Calculated properties

| compound | symmetry | system | functional | result |
|---|---|---|---|---|
| Ba2BeO3 | P-1 | - | r2SCAN meta-GGA | ΔHf -2.83 eV atom⁻¹ |
| CrRuO5 | C2/c | - | r²SCAN+rVV10 | computed band gap Eg 0.00 eV |
| Ba2Sr2BiSbTe | I212121 | - | HSE06 hybrid DFT | computed band gap Eg 1.55 eV |
| LaCo4Al | Cmmm | (041) surface | r2SCAN meta-GGA | work function Φ 3.61 eV |
| NaMgP | P4/nmm | (001) surface | r2SCAN meta-GGA | IP 3.04 eV |
| Nb15Al3Sn2 | P-4m2 | - | r2SCAN meta-GGA | crystal density 7.93 g cm⁻³; formation energy with respect to competing phases 23 meV per atom; cohesive energy 5.91 eV atom⁻¹; D(EF) 1.33 per eV per atom |
| BaTi5GaN2 | P-1 | - | the learned potential PET-MAD, at its own relaxed structure and not DFT's | volume after relaxation with a machine learning potential 20.85 Å³/atom; formation energy ΔEf with structures relaxed and evaluated by a machine-learned interatomic potential -1.028 eV atom⁻¹; ML-potential decomposition energy (negative if stable, all structures relaxed with the same potential) 111 meV per atom |
| Zn9Be2Mn2As2Te10 | P-4m2 | - | HSE06 hybrid DFT | computed band gap Eg 1.45 eV |